Q: What does PET-OMat-S (machine-learned potential) give for intermetallic YHf2V (Pmm2)?
A: The formation enthalpy is 0.3 eV atom⁻¹.